First-principles data

PET-MAD (a learned potential) gives oxygen adsorbed on Al(111) after dosing 10 L O₂ at 450 K a ΔE_ads for the last O atoms to adsorb of -5.81 eV and an average adsorption energy E_ads per oxygen adatom of -5.80 eV. PET-MAD (a learned potential) gives the O-doped Ru (101̄2) GB (substitutional, loose site) an energy of segregation per defect of 0.00863 eV, a γGB of 0.746 J m-2 and an excess volume Vex of 1.01 angstrom. PET-MAD (a learned potential) predicts that the Ir Σ5(310) GB with a vacancy at its small-volume site has an energy of segregation per defect of -0.342 eV, a γGB of 2.41 J m-2 and an excess volume Vex of 0.765 angstrom. CCSD(T) at the basis limit predicts that the insertion of SnHCl into H3Sn-NH2 has a binding energy of the pre-reaction complex of 105.58 kJ mol⁻¹, a ΔE‡ for insertion of -12.83 kJ mol⁻¹ and a ΔE of reaction of -103.14 kJ mol⁻¹. PET-MAD (a learned potential) predicts that the B hop along Si2+–O–Si4+ (Si(001)/SiO₂ interface, model B, crossing 28, θ(Si–O–Si) = 158°, ε = -5.0%) has a ΔEf referenced to the same atom in the Si crystal of 1.61 eV and a reaction energy of the hop of -0.014 eV. LDA (SIESTA, relaxed, single-ζ, mesh ang: 36, transmission mesh ang: 180) predicts that a Σ5(210) CSL boundary in Co decorated with B at interstice no. 1 has a specific resistance AR of 0.4982 fΩ m². r²SCAN (our DFT code, on a learned potential's structure) predicts that the Cu Σ27(115) GB with a compressed-site vacancy (3× supercell) has a specific resistance AR of 0.1123 fΩ m². r2SCAN predicts that substitutional As on Si site 1 of plane 5, with 4 Si nearest neighbors, in sample 11 of an amorphous Ti₀.₅₀Si₀.₅₀ contact to Si has a ΔV on dopant incorporation of 2.31 Å³, an E_res after dopant removal of 0.00067 eV and a magnitude of the volume change remaining once the dopant is removed of 0.079 Å³.